Computed values

trigonal WMo3SSe7 (P3m1); HSE06@PBE; calculated maximum bandgap in the neighbourhood of the Fermi energy 1.223 eV; calculated ε(lowest unoccupied) − ε(highest occupied) 1.223 eV